Crystal; Symmetry; System; Theory; Specific surface energy [J/m2]
Cd3ZnSe2Te2; P3m1; (11-20) surface, 8.9 Å film; PET-OMat-S+D3(BJ) (machine-learned potential); 0.29